DFT results

With rev-vdW-DF2, we obtain for the reaction BH2OC(CF3)(CHC(CF3)(O))* → BHOC(CF3)(CHC(CF3)(O))* + H* on Ir(100) (remark: this method missed its lab check; a lower, chelated state may have been missed) an E_TS − E_IS, with the adsorbed reactant as initial state of 0.01 eV.
Calculations on the ligand transfer F* + BCl3 → Cl* + BFCl2, which hands Cl to a top Hf atom (originally bonded to 6 F) on amorphous HfOF2 (1.39 nm² cell) with r²SCAN+rVV10 (remark: one site of one small amorphous model) yield a zero-point correction to the activation barrier from the adsorbed state of -0.02 eV, a ZPE(TS) − ZPE(separated reactants) of 0.01 eV, a zero-point correction to the adsorption energy before reaction of 0.03 eV and a ΔE_ZPE for the reaction, from isolated reactants to isolated products of 0.02 eV.